Calculated properties

Cl adatom on the Ru(0001) surface with an initial Cl areal density of 5.9 nm⁻², 1.02 nm² cell / rev-vdW-DF2 / shortest bond from adsorbate Cl to surface Ru: 2.41 Å